Simulation summary

third transition state in the aqueous oxidation of the Ge-Ge bond of Ge(OH)2-Ge on an edge of a ten-atom cage cut from germanium and capped with H, as on a (100) face (a cluster model of germanium) by peracetic acid, 3 further explicit waters, etchant at 1 mol/L, multistep oxidation; at this point: 2 Ge-O bonds form, Ge-Ge breaks and O-O breaks | ωB97M-V/SMD//B3LYP-D4 (remark: probably too high, as this functional overestimates saddles with a long O-O bond) | Wiberg bond index of the Ge–Ge bond to the leaving group: 0.69 | IAO atomic charge at the Ge centre: 0.97 e | intrinsic atomic orbital (IAO) charge of the departing germanium: 0.09 e | Wiberg index of the developing Ge···O bond: 0.06